| Compound | Functional | Breaking Ti-O bond distance at the TS [Å] | Magnitude of the TS imaginary frequency with the slab atoms held fixed [cm⁻¹] | q_Bader(ads) at the TS [e] | ZPE difference between transition state and initial state [eV] |
|---|---|---|---|---|---|
| reaction Ti(CH3CH(CH3)O)4(NH)* → Ti(CH3CH(CH3)O)3(NH)* + CH3CH(CH3)O* on N/Ti-terminated TiN(100) | rev-vdW-DF2 | 3.58 | 6 | -1.51 | -0.02 |